Calculated properties

Calculations on the reaction chd* → cyclo[CH2CHCHCHCHCH]* + H* on Ir(111) precovered with 1.9 (EtCp) per nm² (1.61 nm² cell, chd: 1,3-cyclohexadiene) with harmonic transition-state theory on optB88-vdW//rev-vdW-DF2 (remark: the same calculation in rev-vdW-DF2 missed its lab check on clean surfaces' barriers; may be too fast, as any rise to the separated fragments isn't counted) yield a log10 of the rate constant of the forward reaction in s⁻¹ at 200 °C of 7.7, a log10 of the rate constant of the forward reaction in s⁻¹ at 300 °C of 8.7 and a log10 of the rate constant of the forward reaction in s⁻¹ at 400 °C of 9.3.